Simulation summary

At the hybrid DFT (HSE06) level, Co2AlSn2 (P-3m1) (+1% biaxial strain in the (10-10) plane) shows a volume of 15.7 Å³/atom. According to DFT (LDA), VReFe4 (F-43m) (+1% biaxial strain in the (001) plane) has a volume of 11.1 Å³/atom. At the OFR2 level, ScCuO3 (R-3c) (remark: doubtful: it includes the strain energy of another functional's geometry) shows a formation energy of -1.96 eV/atom. At the DFT (r2SCAN) level, Fe10AlGa5 (Immm) (remark: doubtful: it relaxed to a cell whose proportions differ from the given one's by over 8%) shows a net magnetic moment of 1.61 μB/atom. At the LDA (VWN) level, Fe3In (P6_3/mmc) (spins parallel) shows a net magnetic moment of 1.63 μB/atom. According to DFT (r2SCAN), Ru2NiSn3 (Cmmm) has a formation energy of -0.11 eV/atom. According to hybrid DFT (HSE06), Mn2CP2O2 (C2/m) has a calculated band gap of 0.00 eV. At the r2SCAN+rVV10 level, Ge2SeTe (Pmn21) (+2.4% biaxial strain in the (010) plane, other dimensions held) shows a mean distance to the nearest neighbour of 2.641 Å, a shortest distance from Ge to its first shell of neighbours of 2.535 Å and a longest distance from Ge to its first shell of neighbours of 2.761 Å.